1. tetragonal magnesium selenate in #82, -0.75% equibiaxial strain in (001): r²SCAN lowest optical phonon at the zone centre (negative if imaginary) 100.1 cm⁻¹, mean electronic relative permittivity 2.117, long-wavelength refractive index (mean over directions) 1.455, birefringence (extraordinary less ordinary index) 0.006
2. monoclinic MgCu2SiSeTe3 in #8, +2.25% equibiaxial strain in (001): HSE lowest optical phonon at the zone centre (negative if imaginary) 52.91 cm⁻¹
3. rhombohedral SbB4P3As2 in #160, pressurized to 6 GPa: GFN1-xTB (tight binding) lowest optical phonon at the zone centre (negative if imaginary) 54.25 cm⁻¹
4. monoclinic Zr2PbGeS6Se2 in #8, pressurized to 3 GPa: PET-OMat-S+D3(BJ) (machine-learned potential) lowest optical phonon at the zone centre (negative if imaginary) 40.18 cm⁻¹